Simulation summary

Task: estimate the DFT (r2SCAN) result for a substitutional yttrium impurity at the zirconium site paired with a substitutional tungsten impurity at the hafnium site in HZO (HfZrO₄) (space group Pc, no. 7) (an ordered alloy, in its lowest form at each charge) (remark: not checked against measurements).
Answer: defect relaxation volume in charge state -1 at EF = E_VBM 4.3 Å^3 and relaxation volume in charge state -1 with the Fermi level at the conduction band minimum 2.3 Å^3

Q: What does hybrid DFT (HSE06) give for In on Zn's site next to N on O's site in wurtzite ZnO (space group P63mc) (in its lowest form at each charge) (remark: not checked against measurements)?
A: The relaxation volume in charge state 0 is 7.6 Å^3, the slope of the defect formation energy versus biaxial strain in the (001) plane (tensile positive) for charge state 0 is -79 meV/% and the strain coefficient of the formation energy for uniaxial stress along [100], tension positive, charge state q = 0 is -22 meV/%.

Q: What does DFT (r2SCAN) give for a substitutional magnesium impurity at the silicon site paired with a substitutional arsenic impurity at the silicon site in 4H-silicon carbide (space group P6₃mc, no. 186) (in its lowest form at each charge) (remark: not checked against measurements)?
A: The relaxation volume in charge state 0 is 9.4 Å^3, the slope of the defect formation energy versus biaxial strain in the (001) plane (tensile positive) for charge state 0 is -231 meV/%, the dE_f/dε for uniaxial stress ∥ [100] (ε > 0 in tension, q = 0, min. over orientations) is -124 meV/% and the dE_f/dε for uniaxial stress ∥ [100] (ε > 0 in tension, q = 0, max. over orientations) is -61 meV/%.

Task: estimate the DFT (r2SCAN) result for helium trapped by the carbon vacancy in Ti₂AlC (space group P6₃/mmc, no. 194) (He next to 3 Ti) (remark: rough, from a coarse k-mesh).
Answer: V_rel -0.4 Å^3

Task: estimate the DFT (r2SCAN) result for a chromium interstitial in gallium arsenide (GaAs) (in the lowest form on its migration path) (remark: this method missed its lab check).
Answer: defect relaxation volume in charge state +1 at EF = E_VBM 13.9 Å^3 and relaxation volume in charge state +1 with the Fermi level at the conduction band minimum 31.6 Å^3

Task: estimate the hybrid DFT (HSE06) result for a substitutional scandium impurity at the yttrium site in cubic yttria (space group Ia3̄, no. 206) (in its lowest form at each charge) (remark: not checked against measurements).
Answer: relaxation volume in charge state 0 -7.8 Å^3, slope of the defect formation energy versus biaxial strain in the (001) plane (tensile positive) for charge state 0 74 meV/%, dE_f/dε for uniaxial stress ∥ [110] (ε > 0 in tension, q = 0, min. over orientations) 21 meV/% and dE_f/dε for uniaxial stress ∥ [110] (ε > 0 in tension, q = 0, max. over orientations) 38 meV/%

Q: What does DD-r2SCAN give for C on O's site next to a vacancy of O in HfSiO4 (space group I41/amd) (in the lowest form on its migration path) (remark: a rival form or path lies close; not checked against measurements)?
A: The defect relaxation volume in charge state -2 at EF = E_VBM is 5.1 Å^3 and the relaxation volume in charge state -2 with the Fermi level at the conduction band minimum is -2.7 Å^3.

Q: What does DD-r2SCAN give for a substitutional scandium impurity at the tin site in tetragonal rutile tin dioxide (in its lowest form at each charge) (remark: not checked against measurements)?
A: The relaxation volume in charge state 0 is 3.4 Å^3.

Task: estimate the DD-r2SCAN result for Au on Si's site next to interstitial Fe in diamond cubic Si (space group Fd-3m) (in its lowest form at each charge) (remark: the spin is unsure).
Answer: defect relaxation volume in charge state +1 at EF = E_VBM 7.2 Å^3, relaxation volume in charge state +1 with the Fermi level at the conduction band minimum 4.4 Å^3, min. slope of formation energy vs. (001) biaxial tensile strain across orientational variants of the defect, q = +1, EF = VBM -81 meV/%, largest (most positive) strain derivative of the formation energy among defect orientations, (001) biaxial tension, charge state +1, Fermi level at the valence band maximum -6 meV/%, dE_f/dε for uniaxial stress ∥ [110] (ε > 0 in tension, q = +1, EF = E_VBM, min. over orientations) -74 meV/% and max ∂E_form/∂ε for [110] uniaxial stress, tension positive, maximum taken over orientations, charge state q = +1, εF = VBM 40 meV/%

Task: estimate the hybrid DFT (HSE06) result for a zinc vacancy paired with a substitutional chlorine impurity at the sulfur site in sphalerite (zinc sulphide) (in its lowest form at each charge) (remark: not checked against measurements).
Answer: defect relaxation volume in charge state -1 at EF = E_VBM -3.9 Å^3, relaxation volume in charge state -1 with the Fermi level at the conduction band minimum -14.0 Å^3, gradient of formation energy against tensile biaxial strain, (001) plane, charge -1, p-type limit (EF at VBM) 15 meV/% and first derivative of the defect formation energy with respect to tensile strain, [110] uniaxial stress, q = -1, Fermi level pinned at the top of the valence band 8 meV/%

Q: What does RPBE give for a substitutional yttrium dopant in face-centered cubic cobalt (remark: this method missed its lab check)?
A: The V_rel is 14.8 Å^3, the formation energy sensitivity to equibiaxial tensile strain in the (111) plane, ∂E_form/∂ε is -254 meV/% and the ∂E_form/∂ε for [100] uniaxial loading with free lateral relaxation, tensile strain positive is -47 meV/%.

Q: What does DFT (r2SCAN) give for interstitial sulfur diffusion in tantalum disilicide (TaSi₂) (space group P6₂22, no. 180) (at rest S takes a site of Si and pushes that atom out, at the highest saddle for diffusion along [001], S next to 4 Si and 4 Ta, host Si displaced off the lattice sites) (remark: rough, from a coarse k-mesh)?
A: The V_rel is 17.5 Å^3.

Q: What does hybrid DFT (HSE06) give for a substitutional hafnium impurity at the aluminum site paired with a substitutional hafnium impurity at the aluminum site in theta-aluminum oxide (space group C2/m, no. 12) (in its lowest form at each charge) (remark: the pair may not be bound; not checked against measurements)?
A: The defect relaxation volume in charge state +2 at EF = E_VBM is 22.0 Å^3, the relaxation volume in charge state +2 with the Fermi level at the conduction band minimum is 36.5 Å^3, the gradient of formation energy against tensile biaxial strain, (001) plane, charge +2, p-type limit (EF at VBM) is -446 meV/% and the first derivative of the defect formation energy with respect to tensile strain, [100] uniaxial stress, q = +2, Fermi level pinned at the top of the valence band is -95 meV/%.

Task: estimate the hybrid DFT (HSE06) result for an oxygen vacancy paired with a substitutional fluorine impurity at the oxygen site in A-lanthana (in its lowest form at each charge) (remark: not checked against measurements).
Answer: defect relaxation volume in charge state -1 at EF = E_VBM 7.0 Å^3 and relaxation volume in charge state -1 with the Fermi level at the conduction band minimum 6.2 Å^3

Q: What does DD-r2SCAN give for Sn on Si's site next to interstitial Li in alpha-quartz SiO2 (space group P3221) (in its lowest form at each charge) (remark: not checked against measurements)?
A: The relaxation volume in charge state 0 is 35.9 Å^3.

Q: What does DFT (r2SCAN) give for interstitial O in CoSi2 (space group Fm-3m) (another low site, O next to 2 Si and 2 Co, 1.33 Å from the nearest ideal Si site) (remark: rough, from a coarse k-mesh)?
A: The V_rel is 10.0 Å^3.

Q: What does DFT (PBEsol) give for a chlorine interstitial in zinc-blende boron arsenide (in the lowest form on its migration path) (remark: not checked against measurements)?
A: The defect relaxation volume in charge state -1 at EF = E_VBM is 22.2 Å^3 and the relaxation volume in charge state -1 with the Fermi level at the conduction band minimum is 23.4 Å^3.

Task: estimate the HSEsol result for a germanium vacancy paired with a substitutional antimony impurity at the germanium site in rutile germania (space group P4₂/mnm, no. 136) (in its lowest form at each charge) (remark: not checked against measurements).
Answer: defect relaxation volume in charge state -3 at EF = E_VBM 12.9 Å^3, relaxation volume in charge state -3 with the Fermi level at the conduction band minimum -12.0 Å^3, gradient of formation energy against tensile biaxial strain, (001) plane, charge -3, p-type limit (EF at VBM) -372 meV/% and first derivative of the defect formation energy with respect to tensile strain, [100] uniaxial stress, q = -3, Fermi level pinned at the top of the valence band -97 meV/%

Q: What does DFT (PBEsol) give for Au on Ta's site next to a vacancy of Ta in theta-TaN (space group P-6m2) (in the lowest form on its migration path) (remark: a rival form or path lies close; not checked against measurements)?
A: The V_rel is -0.4 Å^3.

Q: What does DFT (r2SCAN) give for a nickel vacancy paired with a nitrogen interstitial in Al₃Ni (space group Pnma, no. 62)?
A: The relaxation volume V_rel calculated with a supercell of 192 lattice sites is 4.9 Å^3, the shortest defect–Al distance is 1.83 Å and the offset of the N atom from the centre of the vacant lattice site is 2.22 Å.

Task: estimate the hybrid DFT (HSE06) result for a substitutional yttrium impurity at the hafnium site paired with a substitutional niobium impurity at the hafnium site in monoclinic hafnia (space group P2₁/c, no. 14) (in its lowest form at each charge) (remark: not checked against measurements).
Answer: defect relaxation volume in charge state -1 at EF = E_VBM 5.2 Å^3 and relaxation volume in charge state -1 with the Fermi level at the conduction band minimum 5.2 Å^3

Q: What does DD-r2SCAN give for a hydrogen interstitial paired with a substitutional tin impurity at the gallium site in gallium nitride (GaN) (in its lowest form at each charge) (remark: the pair may not be bound; not checked against measurements)?
A: The defect relaxation volume in charge state +2 at EF = E_VBM is 11.1 Å^3, the relaxation volume in charge state +2 with the Fermi level at the conduction band minimum is 23.1 Å^3, the gradient of formation energy against tensile biaxial strain, (001) plane, charge +2, p-type limit (EF at VBM) is -266 meV/%, the dE_f/dε for uniaxial stress ∥ [100] (ε > 0 in tension, q = +2, EF = E_VBM, min. over orientations) is -121 meV/% and the max ∂E_form/∂ε for [100] uniaxial stress, tension positive, maximum taken over orientations, charge state q = +2, εF = VBM is -69 meV/%.

Q: What does DFT (r2SCAN) give for interstitial nitrogen diffusion in niobium trialuminide (NbAl₃) (space group I4/mmm, no. 139) (at the highest saddle for diffusion within the (001) plane, N next to 4 Al) (remark: rough, from a coarse k-mesh)?
A: The V_rel is 9.0 Å^3.

Task: estimate the HSEsol result for Na on Cu's site next to Zn on Cu's site in Cu2O (space group Pn-3m) (in its lowest form at each charge) (remark: not checked against measurements).
Answer: defect relaxation volume in charge state +1 at EF = E_VBM 10.2 Å^3, relaxation volume in charge state +1 with the Fermi level at the conduction band minimum 13.9 Å^3, min. slope of formation energy vs. (001) biaxial tensile strain across orientational variants of the defect, q = +1, EF = VBM -22 meV/%, largest (most positive) strain derivative of the formation energy among defect orientations, (001) biaxial tension, charge state +1, Fermi level at the valence band maximum -20 meV/%, dE_f/dε for uniaxial stress ∥ [110] (ε > 0 in tension, q = +1, EF = E_VBM, min. over orientations) -24 meV/% and max ∂E_form/∂ε for [110] uniaxial stress, tension positive, maximum taken over orientations, charge state q = +1, εF = VBM 10 meV/%